Task: estimate the r2SCAN result for an O atom (bonded to 1 In and 2 Ga at 1.85 to 2.06 Å) in amorphous In-Ga-Zn oxide (In:Ga:Zn = 3:1:2) (defect-free, quenched sample 3) (remark: such values missed their lab check; a learned potential made the glass).
Answer: ¹⁷O quadrupolar coupling constant C_Q 4.63 MHz and asymmetry parameter of the nuclear quadrupole interaction 0.12

Q: What does r2SCAN give for an O atom (bonded to 2 In, 1 Ga and 1 Zn; 3.35 Å from the defect) at an O vacancy holding two H (charge +2; as one H on metal and a hydroxyl; the missing O was bonded to 2 Ga and 2 Zn; nearest metals Ga at 1.8 Å, Ga at 1.9 Å, Zn at 2.6 Å, Zn at 3.4 Å and Zn at 3.6 Å) in low-density non-crystalline InGaZnO4 (mass density 5.24 g/cm³) (remark: such values missed their lab check; a learned potential made the glass; includes a lasting rearrangement of the glass)?
A: The ¹⁷O quadrupolar coupling constant C_Q is 4.44 MHz and the asymmetry parameter of the nuclear quadrupole interaction is 0.29.

Q: What does r2SCAN give for an O atom (bonded to 4 In at 2.09 to 2.63 Å) in a-In–Ga–Zn–O with cation ratio In:Ga:Zn = 2:1:2 (undefected host, quenched structure no. 3) (remark: such values missed their lab check; a learned potential made the glass)?
A: The ¹⁷O quadrupolar coupling constant C_Q is -2.10 MHz and the asymmetry parameter of the nuclear quadrupole interaction is 0.88.

Task: estimate the HSE06 on r²SCAN geometries result for an O atom (bonded to 1 In and 2 Ga; to 1 In, 2 Ga and 1 Zn without the defect; 2.60 Å from the defect) at interstitial H (charge -1; as a hydroxyl; nearest metals Ga at 2.4 Å, Zn at 2.6 Å, Ga at 2.6 Å, Ga at 2.6 Å and In at 2.9 Å) in a-In–Ga–Zn–O with cation ratio In:Ga:Zn = 2:1:1 (remark: such values missed their lab check; a learned potential made the glass; the structure isn't a minimum in HSE06; metals trap two of the electrons, and in HSE06 such forms are almost never as stable as charge +1; includes a lasting rearrangement of the glass).
Answer: ¹⁷O quadrupolar coupling constant C_Q 5.87 MHz

Task: estimate the r2SCAN result for an O atom (bonded to 3 In at 2.04 to 2.13 Å) in a-In–Ga–Zn–O with cation ratio In:Ga:Zn = 4:2:3 (undefected host, quenched structure no. 5) (remark: such values missed their lab check; a learned potential made the glass).
Answer: ¹⁷O quadrupolar coupling constant C_Q 5.20 MHz and asymmetry parameter of the nuclear quadrupole interaction 0.38

Task: estimate the HSE06 on r²SCAN geometries result for an O atom (bonded to 2 In and 1 Ga at 1.83 to 2.18 Å) in amorphous ternary oxide containing indium and gallium in a mole ratio of 2 to 1 (undefected host, quenched structure no. 1) (remark: such values missed their lab check; a learned potential made the glass).
Answer: ¹⁷O quadrupolar coupling constant C_Q 6.04 MHz

Q: What does LAK on r²SCAN geometries give for an O atom (bonded to 4 Zn; 2.84 Å from the defect) at an O vacancy holding one H (charge +1; as H on metal; the missing O was bonded to 1 In and 3 Zn; nearest metals Zn at 1.9 Å, Zn at 2.0 Å, Zn at 2.1 Å, Zn at 2.7 Å and In at 3.0 Å) in amorphous ternary oxide containing indium and zinc in a mole ratio of 1 to 1 (remark: such values missed their lab check; a learned potential made the glass; includes a lasting rearrangement of the glass)?
A: The ¹⁷O quadrupolar coupling constant C_Q is -1.97 MHz.

Q: What does r2SCAN give for an O atom (bonded to 4 In; 3.90 Å from the defect) at interstitial H (charge -1; as a hydroxyl; nearest metals In at 2.5 Å, Zn at 2.6 Å, In at 2.7 Å, In at 2.7 Å and In at 3.0 Å) in a-In–Ga–Zn–O with cation ratio In:Ga:Zn = 4:1:1 (remark: such values missed their lab check; a learned potential made the glass; it may ionize in a larger cell; metals trap two of the electrons, and in HSE06 such forms are almost never as stable as charge +1)?
A: The ¹⁷O quadrupolar coupling constant C_Q is -1.92 MHz and the asymmetry parameter of the nuclear quadrupole interaction is 0.30.

Task: estimate the HSE06 on r²SCAN geometries result for an O atom (bonded to 1 In and 2 Ga; to 3 Ga without the defect; 2.89 Å from the defect) at an O vacancy holding one H (charge -1; as H on metal; the missing O was bonded to 1 In and 2 Ga; nearest metals Ga at 1.8 Å, Ga at 2.0 Å, Ga at 2.8 Å, In at 3.0 Å and Zn at 3.3 Å) in a-In–Ga–Zn–O with cation ratio In:Ga:Zn = 1:3:2 (remark: such values missed their lab check; a learned potential made the glass; metals trap two of the electrons, and in HSE06 such forms are almost never as stable as charge +1; includes a lasting rearrangement of the glass).
Answer: ¹⁷O quadrupolar coupling constant C_Q 4.63 MHz

Task: estimate the HSE06 on r²SCAN geometries result for an O atom (bonded to 2 In, 1 Ga and 1 Zn; 3.85 Å from the defect) at interstitial H (charge -1; as a hydroxyl; nearest metals Ga at 2.4 Å, In at 2.5 Å, Ga at 2.8 Å, Ga at 2.9 Å and In at 3.0 Å) in a-In–Ga–Zn–O with cation ratio In:Ga:Zn = 1:2:1 (remark: such values missed their lab check; a learned potential made the glass; it may ionize in a larger cell; metals trap two of the electrons, and in HSE06 such forms are almost never as stable as charge +1; includes a lasting rearrangement of the glass).
Answer: ¹⁷O quadrupolar coupling constant C_Q -2.03 MHz

Task: estimate the LAK on r²SCAN geometries result for an O atom (bonded to 4 Zn; 3.38 Å from the defect) at an O vacancy holding one H (charge +1; as H on metal; the missing O was bonded to 2 In and 2 Zn; nearest metals Zn at 2.0 Å, In at 2.3 Å, Zn at 2.4 Å, In at 2.5 Å and Zn at 2.9 Å) in a-In–Ga–Zn–O with cation ratio In:Ga:Zn = 5:1:6 (remark: such values missed their lab check; a learned potential made the glass).
Answer: ¹⁷O quadrupolar coupling constant C_Q -3.32 MHz